Simulation summary

The reaction N-H* + Hf(NO3)4 → N-Hf(NO3)3* + HNO3 at a full inhibitor layer of acetylacetone (enol) (bound by Hacac + NH2* → C5H7O2* + NH3; 3.4 per nm²) on a-Si3N4 surface bearing 4.3 NH2 groups and 4.3 NH groups per nm² (10 Pa gas pressure, 1.16 nm² cell) was studied in transition-state theory on ωB97M-V//r2SCAN+rVV10 (remark: not checked against measurements; from a constrained structure, not a true saddle; its edge-sharing tetrahedra may be unusually reactive; one patch of a glass that a learned potential made; the final products' energy is unknown; the slab has a lower form; with estimated vibrations), where its log10 of the net rate per site in s⁻¹, ignoring competing reactions (150 °C) equals -45.9, its log10 of the net rate per site in s⁻¹, ignoring competing reactions (250 °C) equals -36.4 and its log10 of the net rate per site in s⁻¹, ignoring competing reactions (350 °C) equals -31.1.

The reaction SiMe3(NMe2) → SiMe3* + NMe2* (opening one of the surface's Si-O bonds; SiMe3(NMe2) = (dimethylamino)trimethylsilane) on α-cristobalite SiO2(101) surface with 4.9 Cl atoms per nm² (10 Pa gas pressure, 1.63 nm² cell) was studied in transition-state theory on r2SCAN+rVV10 (remark: this method missed its lab check on sticking probabilities; the product can fall back, so it assumes a further step that takes 1 s; with estimated vibrations), where its log10 of the net rate per site in s⁻¹, ignoring competing reactions (150 °C) equals -41.7, its log10 of the net rate per site in s⁻¹, ignoring competing reactions (250 °C) equals -36.8, its log10 of the net rate per site in s⁻¹, ignoring competing reactions (350 °C) equals -33.5 and its log10 of the net rate per site in s⁻¹, ignoring competing reactions (450 °C) equals -31.1.

The reaction [C5H6O2]H* + Hf(NMe2)4 → [C5H6O2]Hf(NMe2)3* + HNMe2 (Hf(NMe2)4 = tetrakis(dimethylamido)hafnium) at a full inhibitor layer of acetylacetone (enol) (bound by Hacac → C5H7O2* + ½ H2; 2.5 per nm²), less one molecule per cell, on bare Ru(0001) (1.57 nm² cell, gas at 10 Pa) was studied in transition-state theory on rev-vdW-DF2//r2SCAN+rVV10 (remark: not checked against measurements; a higher saddle may lie on the way; an unconfirmed saddle; the separated products may be too high; with estimated vibrations), where its log10 of the net rate per site in s⁻¹, ignoring competing reactions (150 °C) equals 1.1, its log10 of the net rate per site in s⁻¹, ignoring competing reactions (250 °C) equals -0.4 and its log10 of the net rate per site in s⁻¹, ignoring competing reactions (350 °C) equals -1.4.